Simulation summary

Task: estimate the PBEsol+DMFT result for Co4NbNi (space group F-43m).
Answer: largest persistent d-electron local moment in the paramagnet 0.461 μB, max. d-shell μ_inst 1.748 μB and effective mass enhancement 1.806

Task: estimate the PBEsol+DMFT result for MgRhZr2 (space group P4mm) (+0.5% uniaxial deformation along [110]).
Answer: largest persistent d-electron local moment in the paramagnet 0.038 μB, max. d-shell μ_inst 1.131 μB and effective mass enhancement 1.018